PuLa3O8 in Cmcm by r2SCAN+U -> mean Bader charge (La) 2.19 e, mean Bader charge (Pu) 2.73 e, mean Bader charge (O) -1.16 e
InMgBa in Pnma by r2SCAN (remark: metallic, and in good metals electrons carry most of the heat) -> bulk over shear modulus 1.98, longitudinal sound speed 3.15 km/s, transverse sound speed 1.73 km/s, mean sound speed 1.93 km/s, Debye temperature 178 K, minimum lattice thermal conductivity 0.35 W/(m K)